DFT results

Ni_5 supported on β-Si3N4 (10-10) with 4.5 NH2 per nm² and 4.5 NH per nm², most stable three-dimensional or standing geometry / r2SCAN+rVV10 (remark: an atom lies within the surface) / shortest Ni-Ni distance within the cluster 2.26 Å / shortest distance to a surface N atom 1.94 Å / net Bader charge on the cluster -0.10 e / net Hirshfeld spin moment on the cluster 3.8 μB / adhesion energy against the free cluster frozen in this shape (positive if bound) 4.34 eV
cluster of 6 nickel atoms on the tungsten (110) surface with half a monolayer of oxygen ordered (2×1) in threefold hollow sites, minimum-energy surface-parallel geometry / r2SCAN+rVV10 (remark: the flat form isn't level) / shortest Ni-Ni distance within the cluster 2.20 Å / shortest distance to a surface O atom 1.87 Å / net Bader charge on the cluster 0.06 e / net Hirshfeld spin moment on the cluster 3.0 μB / adhesion energy against the free cluster frozen in this shape (positive if bound) 10.71 eV